Computed values

formula	space group	case	theory	atomic volume [Å3/atom]
ZrSiC2	P3m1	+1.2% uniaxial strain along [11-20]	r²SCAN	13.4